Computed values

Q: What does r2SCAN ΔSCF give for an O atom (neighbours Ga at 1.87 Å (which has 3 O), Zn at 2.08 Å (4 O), In at 2.17 Å (5 O), Ga at 2.29 Å (5 O); 2.87 Å from the defect) at an O vacancy holding two H (charge 0; as two H on metals; the missing O was bonded to 3 Ga; nearest metals Ga at 2.1 Å, Ga at 2.3 Å, Ga at 2.9 Å, Zn at 3.0 Å and Ga at 3.2 Å) in amorphous oxide with a metal composition of In:Ga:Zn = 1:4:1 (remark: not checked against measurements; a learned potential made the glass; includes a lasting rearrangement of the glass)?
A: The ΔEB(O 1s) with respect to the pristine-film O average is -0.11 eV.

Q: What does r2SCAN+rVV10 give for a surface O atom (bonded to H and Zr, and to Hf of the adsorbate; 0.2 Å above the adsorbate-free surface's top heavy atom) beside intact adsorbed Hf(NMe2)4 on hydroxylated monoclinic ZrO2 (-111) facet with 4.5 μ-OH groups per nm² (coverage 0.75 per nm²) (remark: a bond of the surface opens)?
A: The r(O-H) is 0.96 Å, the r(O-Zr) is 2.17 Å and the surface–adsorbate O–Hf bond length is 2.16 Å.

Task: estimate the HSE06 on r2SCAN geometries result for a Ga atom (bonded to 4 O; 2.96 Å from the defect) at interstitial H (charge -1; as H on metal; nearest metals Ga at 1.6 Å, Ga at 2.5 Å, Ga at 2.9 Å, Ga at 3.0 Å and Ga at 3.2 Å) in a-GaZnO (Ga:Zn = 2:1) (remark: such values missed their lab check; a learned potential made the glass; usually not the lowest form at this charge).
Answer: ⁷¹Ga quadrupolar coupling constant C_Q -19.5 MHz

Task: estimate the ωB97M-V/SMD//B3LYP-D4 result for the Si-O bond-breaking step in wet etching of SiO2 (modeled by the Si(OH)2F-OSiH3 cluster) by liquid water (1 further explicit water, in pure water, associative path) (remark: this method missed its lab check; a structure keeps a stray imaginary mode).
Answer: ΔEel(separated reactants → adduct IM2) -1.8 kJ/mol

Q: What does LAK on r2SCAN geometries give for InSb (F-43m) with Te on 3.12% of the Sb sites (4.5×10²⁰ cm⁻³) (periodic array of neutral dopants, at the undoped r2SCAN+rVV10 lattice, no spin-orbit coupling) (remark: the same calculation in HSE06 missed its lab check)?
A: The rigid-band blue shift of the absorption edge of the undoped host at the same electron density is 0.936 eV, the electron effective mass from the plasma frequency (undoped host, rigid bands, same n) is 0.185 mₑ and the bare plasma frequency ωp of the pristine host under rigid-band n-type doping to the same carrier density is 1.83 eV.

Q: What does ωB97X-D3(BJ) give for the TS of the protolysis Nb(CH3O)Cl4(g) + CH3OH(g) → Nb(CH3O)2Cl3(g) + HCl(g) (singlet path)?
A: The bond-breaking Nb···Cl distance is 2.79 Å, the MBO(Nb–Cl) for the breaking bond is 0.45, the bond-breaking H···O distance is 1.43 Å, the MBO(H–O) for the breaking bond is 0.20, the length of the forming Nb–O bond is 1.98 Å and the Mayer bond order (MBO) of the Nb–O bond being formed is 0.75.

Task: estimate the HSE06 ΔSCF on r2SCAN+rVV10 geometries result for an O atom (in C6H15O3Si; bonded to C and Si, and to Hf of the surface) of reacted Si(OEt)4 (split into C6H15O3Si (on Hf and O) and C2H5O (on Hf)) on fluorinated (001) surface of monoclinic HfO2 with a bridging F coverage of 7.6 nm⁻² (coverage 0.95 per nm²) (remark: its lab check passed, but had no case like this; one of several forms of this termination; the surface is metastable, as it has a lower form; other products may be lower).
Answer: O 1s core-level binding energy (CLBE, from the surface's pre-adsorption vacuum level, aligned to one measured peak) 538.63 eV and ΔBE(O 1s) vs. the substrate peak 2.15 eV

Task: estimate the r2SCAN molecular dynamics result for the recoil ejection of SiI from the surface of Si(100)-(2×1):H surface (one H per dimer atom) after substitution of I for H at 3.4 sites/nm² (kick along the outward normal to the group SiI as a whole, which has 3 Si-Si bonds to the surface and whose Si lies 2.27 Å below the highest atom, 1.18 nm² cell at 0 K, one trajectory after a recoil of 31.27 eV, the departing fragment being the kicked atoms with any ligands that hung on them, less any that have broken away).
Answer: m_sph of the departing fragment at t = 62.62 fs 0.00 μB, m_sph of the departing fragment at t = 72.15 fs 0.01 μB and m_sph of the departing fragment at t = 140.83 fs 0.56 μB

Task: estimate the r²SCAN result for ZrO2 (polar orthorhombic, No. 29) doped with Al on 3.12% of cation sites and Cl on 1.56% of anion sites (stress-free, one quasi-random Zr31AlO63Cl cell) (remark: not checked against measurements).
Answer: bulk modulus K (VRH) 189 GPa and polycrystalline shear modulus in the Hill approximation 98 GPa

Task: estimate the r²SCAN result for AlN (space group F-43m, no. 216) (in shear on (111) along [11-2], other stresses relaxed).
Answer: length of the most stretched Al–N bond at 38.5% shear strain 1.925 Å and length of the most stretched Al–N bond at 42% shear strain 1.923 Å

Task: estimate the r²SCAN result for the C_N–Vac_O complex in sinoite (N2OSi2) (in its lowest form at each charge) (remark: not checked against measurements).
Answer: (0/+) thermodynamic transition level above the valence band edge 1.19 eV, d(ET − EV)/dp, +1/0 level -82 meV/GPa and rate of change with pressure of EC − ET for the (+1/0) level 149 meV/GPa

Q: What does CCSD(T)//ωB97X-D3(BJ) give for Pt(OH)Cl(CO)2 + H2O → Pt(OH)2(CO)2 + HCl (gas-phase protonolysis) (remark: the same calculation in ωB97M-V missed its lab check on transition metals' reaction enthalpies)?
A: The heat of reaction ΔH at 298 K is 85.7 kJ/mol.

Task: estimate the r2SCAN on HSE06 geometries result for the S_O–S_O complex in beta-Ga2O3 (space group C2/m, no. 12) (charge +1, spin 1/2, on the O site with 3 Ga at a mean 1.91 Å and the O site with 3 Ga at a mean 1.91 Å, about Ci symmetry, nucleus: Ga with 4 O at 1.83 to 1.86 Å, 4.77 Å from the atom with the most spin, mean of 2 alike) (remark: this charge is never the stable one; the sign means little, as η is near 1).
Answer: ⁶⁹Ga quadrupolar coupling constant CQ -14.4 MHz

Task: estimate the optB86b-vdW on r2SCAN geometries result for vacancy-assisted ruthenium migration in CHf (space group Fm-3m, no. 225) (on Hf's site, paired with a vacancy of Hf) (remark: not checked against measurements).
Answer: vacancy–solute binding energy, positive for attraction 1.14 eV

Task: estimate the PBEsol on HSE06 geometries result for a Nb_C center in cubic diamond (C) (charge -1, spin 1, about Td symmetry, nucleus: C with 4 C at 1.49 to 1.56 Å, 2.59 Å from the atom with the most spin, mean of 12 alike).
Answer: isotropic ¹³C hyperfine coupling constant 31.4 MHz, dipolar ¹³C hyperfine coupling constant T (A∥ = a_iso + 2T) 1.11 MHz and atomic spin population (Voronoi partitioning) 0.026 electrons

Task: estimate the HSE06 on r2SCAN geometries result for a Zn atom (bonded to 4 O; 1.70 Å from the defect) at an O vacancy (charge +2; the missing O was bonded to 4 Zn; nearest metals Zn at 1.7 Å, Zn at 2.4 Å, Zn at 2.7 Å, Zn at 2.9 Å and In at 3.1 Å) in a-InZnO (In:Zn = 1:5) (remark: such values missed their lab check; a learned potential made the glass; includes a lasting rearrangement of the glass).
Answer: ⁶⁷Zn NQCC (C_Q) 42.5 MHz

Task: estimate the GGA-PBEsol result for perovskite BaTiO3 with 1 Ba replaced by Ca and 1 Ti by Hf in a supercell of 8 formula units (one quasi-random cell, stress-free, space group R3m) (remark: not checked against measurements).
Answer: lowest zone-center optical phonon frequency of the 40-atom cell without LO-TO splitting 60 cm^-1 and frequency of the highest zone-center optical mode (40 atoms per cell, no LO/TO splitting) 804 cm^-1

Q: What does LAK with a full core hole on r2SCAN geometries give for an O atom (neighbours Zn at 1.94 Å (which has 4 O), In at 2.10 Å (5 O), Zn at 2.15 Å (4 O), Zn at 2.18 Å (5 O), Zn at 2.26 Å (5 O)) in a-InZnO (In:Zn = 1:2) (defect-free, quenched sample 5, 1 eV broadening, energy scale calibrated to ZnO's measured peak) (remark: such values missed their lab check; a learned potential made the glass)?
A: The O K-edge onset energy (σ = 0.25 Mb) is 531.76 eV, the absorption-weighted mean photon energy ⟨E⟩ at the O K edge from 528 to 548 eV is 538.55 eV, the position of the 1st of 3 absorption peaks at the O K edge is 534.4 eV, the energy of the 2nd of 3 maxima in the oxygen K-edge X-ray absorption spectrum is 537.7 eV and the O K-edge XAS peak energy E_peak (3rd of 3) is 541.2 eV.

Task: estimate the BEEF-vdW on rev-vdW-DF2 geometries result for an ordered monolayer of the sulfonic acid C6H6O3S (R-SO3H → RSO3* + ½ H2, R = phenyl) on bare Al(111) (3.63 molecules per nm², 1 per cell) (remark: not checked against measurements; a thicker slab binds a little more weakly).
Answer: ΔE_rxn per molecule (vs uncoated surface + gas, negative if favourable) -2.04 eV

Task: estimate the r2SCAN+rVV10//rev-vdW-DF2 result for Ti(CH3)Cl3 adsorbed on Si-terminated C54-TiSi2(111) precovered with 5.9 I per nm² (1.36 nm² cell) (remark: the same calculation in rev-vdW-DF2 missed its lab check on clean surfaces; an adsorbed state may be short-lived; the layer has a lower arrangement that the search missed).
Answer: energy of adsorption (negative = exothermic) -0.46 eV

Q: What does r2SCAN on r2SCAN+rVV10 geometries give for a surface Ti atom (bonded to 5 N, and to Si of the adsorbate; 0.1 Å below the adsorbate-free surface's top heavy atom) beside reacted SiMeCl3 (split into CH3Cl2Si (on Ti) and Cl (on Ti)) on bare TiN(100) (coverage 0.86 per nm²) (remark: other products may be lower)?
A: The ground-state Bader charge of Ti is 1.80 e and the net Bader charge of the core-ionized titanium atom, core-hole charge included is 1.42 e.

Task: estimate the RPBE//rev-vdW-DF2 result for MoCp(CO)2(NO) adsorbed on Mo(321) precovered with 10.8 O per nm² (1.67 nm² cell) (remark: the same calculation in rev-vdW-DF2 missed its lab check on clean surfaces; it may split as it lands).
Answer: E_ads − E_ads(clean surface), positive if weaker 3.28 eV

Task: estimate the transition-state theory on ωB97M-V//r2SCAN+rVV10 result for the reaction Ni(CO)4 → Ni(CO)3* + CO (neutral ligand's displacement) on hydroxylated α-Al2O3 substrate, (0001) face, bridging OH site density 15.3 nm⁻² (1.37 nm² cell) (remark: not checked against measurements).
Answer: log10 of the reaction rate per free site in s⁻¹ from the gas at 1 Torr and 100 °C -3.3, log10 of the reaction rate per free site in s⁻¹ from the gas at 1 Torr and 200 °C -2.0, log10 of the reaction rate per free site in s⁻¹ from the gas at 1 Torr and 300 °C -1.1, log10 of the reaction rate per free site in s⁻¹ from the gas at 1 Torr and 400 °C -0.4, log10(k/s⁻¹) from the adsorbed state at 100 °C 2.2 and log10(k/s⁻¹) from the adsorbed state at 200 °C 4.7

Task: estimate the RPBE result for an ordered alloy with Zn substituting for 1 of 16 Ge atoms in Ge (space group Fd-3m, no. 227) (neutral Ge15Zn cell of symmetry F-43m, in tension along [111], other stresses relaxed) (remark: not checked against measurements; earlier instabilities weren't tested).
Answer: ideal tensile strength σ_ideal at the first Cauchy stress maximum 10.2 GPa, critical engineering strain εc at peak tensile stress 17.5 % and relative change in theoretical tensile strength σth vs. the pure host -6.0 %